First-principles data

compound & symmetry & system & functional & remark & result \\
\hline
RhAsS (001) & P2_13 & 5.8 Å film & HSE06 hybrid DFT & - & IP 5.4 eV \\
inverse Heusler GaCoMn2 & F-43m & Rh substitutional on Co, 1 in 8 & DFT (PBEsol) & doubtful & density of states N(E) averaged over approximately EF ± 0.4 eV 0.528 states/eV per atom; electron spin polarization in an energy window around EF 55.41 %; total spin magnetic moment of the cell 16.1 μB; maximum atom-resolved spin moment 2.656 μB \\
nickel oxide & Fm-3m & neutral Ni vacancy, 32-atom cell & r2SCAN meta-GGA & not the ground state & mean outward displacement of first-shell atoms from the defect site 0.179 Å; largest displacement of a host atom 0.179 Å \\
AlPd3 & P4/mbm & neutral Al vacancy, 32-atom cell, Pd-rich & HSE06 hybrid DFT & doubtful: it includes the strain energy of another functional's geometry & E_form 1.0 eV \\
Fr2GeAs2 & C2/c & - & HSE06 hybrid DFT & - & calculated largest gap near EF 1.265 eV; calculated highest occupied to lowest unoccupied eigenvalue gap 1.265 eV \\
GaTi & P-1 & neutral Ga self-interstitial, 32-atom cell, Ti-rich & HSE06 hybrid DFT & doubtful: it includes the strain energy of another functional's geometry & E_form 2.4 eV \\
Al7AgLa2 & P4mm & - & SCAN+rVV10 & - & density of states N(E) averaged over approximately EF ± 0.4 eV 0.356 states/eV per atom \\
Cr3Si-type PtV3 & - & Al substitutional on Pt, 25% Al & DFT (PBEsol) & - & density of states N(E) averaged over approximately EF ± 0.4 eV 1.066 states/eV per atom \\
ZnAg4Mg2Ba & R-3m & neutral Ag vacancy (4-fold site), 32-atom cell & r2SCAN meta-GGA & - & density of states N(E) averaged over approximately EF ± 0.4 eV 0.416 states/eV per atom \\
IrNb & Pmma & Ti substitutional on Nb (site 2 of 2), 1 in 12 & HSE06 hybrid DFT & doubtful: the cells may differ in a second way, such as a distortion that only some of them made, so their differences needn't come from the stated change & density of states N(E) averaged over approximately EF ± 0.4 eV 0.383 states/eV per atom \\
BiLa3S2 (11-20) & P-3m1 & 8.6 Å film & vdW-DF-C09 & - & electron work function 2.7 eV \\
Zr3Ca3Te3S2O16 & P1 & far pair & MACE-MPA-0 (machine-learned potential) & - & energy change ΔE on forming the pair from isolated defects 0.146 eV \\